When Ni7GeSb2P2 (space group No. 139) is calculated with DFT-r2SCAN, the formation energy per atom is -0.30 eV per atom.
When neodymium(III) carbodiimide (Nd2(CN2)3) (space group No. 12) is calculated with DFT-r2SCAN, the formation energy per atom is -0.89 eV per atom.
When Y5Ru4Si14 (space group No. 14) is calculated with DFT-r2SCAN, the formation energy per atom is -0.72 eV per atom.
When Bi2GeO5 (space group C2/c) is calculated with DFT-r2SCAN, the formation energy per atom is -1.49 eV per atom.
We ran DFT-r2SCAN on KBiP4O12 (space group No. 14) and found that its formation energy per atom is -2.26 eV per atom.
When LiAgCuF6 (space group No. 15) is calculated with DFT-r2SCAN, the formation energy per atom is -1.91 eV per atom.
When RhCu6 (space group No. 166) is calculated with DFT-r2SCAN, the formation energy per atom is 0.04 eV per atom.
We ran DFT-r2SCAN on CrAl5 (space group No. 167) and found that its formation energy per atom is -0.08 eV per atom.
When Ni7Ga3 (space group C2/m) is calculated with DFT-r2SCAN, the formation energy per atom is -0.30 eV per atom.
When CaIrSn2 (space group No. 63) is calculated with DFT-r2SCAN, the formation energy per atom is -0.63 eV per atom.
When UPuO4 (space group No. 166) is calculated with r2SCAN+U, the formation energy per atom is -3.65 eV per atom.
We ran DFT-r2SCAN on Hf3Rh2PdGaAl2 (space group No. 38) and found that its formation energy per atom is -0.87 eV per atom.
When NaCe4N5 (space group No. 12) is calculated with DFT-r2SCAN, the formation energy per atom is -1.47 eV per atom.
When CaAg6F8 (space group No. 148) is calculated with DFT-r2SCAN, the formation energy per atom is -1.71 eV per atom.
We ran DFT-r2SCAN on Ti5Mo2Rh (space group No. 55) and found that its formation energy per atom is -0.28 eV per atom.
When Tl2NiCl8 (space group No. 12) is calculated with r2SCAN+U+rVV10, the formation energy per atom is -0.89 eV per atom.
When Zn4MnTe5 (space group No. 8) is calculated with r2SCAN+rVV10, the formation energy per atom is -0.53 eV per atom.
When CaFeC (space group No. 129) is calculated with r2SCAN+rVV10, the formation energy per atom is 0.00 eV per atom.
When La6AgTe5 (space group C2/m) is calculated with r2SCAN+rVV10, the formation energy per atom is -1.56 eV per atom.
We ran DFT-r2SCAN on Y3Pd4Sn (space group No. 6) and found that its formation energy per atom is -0.87 eV per atom.
We ran r2SCAN+U+rVV10 on Ni(CH3O2N2)2·2H2O (space group C2/c) and found that its formation energy per atom is -0.78 eV per atom.
We ran r2SCAN+rVV10 on AgCl3 (space group No. 166) and found that its formation energy per atom is -0.38 eV per atom.
We ran DFT-r2SCAN on YZr4Ir5 (space group P4/mmm) and found that its formation energy per atom is -0.88 eV per atom.
We ran DFT-r2SCAN on Ca2RhAg (space group No. 123) and found that its formation energy per atom is -0.33 eV per atom.
When NaPtAlO4 (space group No. 74) is calculated with DFT-r2SCAN, the formation energy per atom is -1.90 eV per atom.
We ran r2SCAN+rVV10 on Ba3CeTiS6 (space group R-3c) and found that its formation energy per atom is -2.32 eV per atom.
We ran r2SCAN+U on NiB2O4 (space group C2/c) and found that its formation energy per atom is -2.26 eV per atom.
We ran DFT-r2SCAN on NbVPd6 (space group No. 123) and found that its formation energy per atom is -0.35 eV per atom.
When CaZnGe2O6 (space group C2/c) is calculated with DFT-r2SCAN, the formation energy per atom is -2.13 eV per atom.
We ran DFT-r2SCAN on Y3Sc7 (space group No. 12) and found that its formation energy per atom is 0.09 eV per atom.
We ran r2SCAN+rVV10 on Na3Nd2TmTe6 (space group No. 12) and found that its formation energy per atom is -1.56 eV per atom.
We ran DFT-r2SCAN on Y3Ni2Sn4 (space group No. 12) and found that its formation energy per atom is -0.60 eV per atom.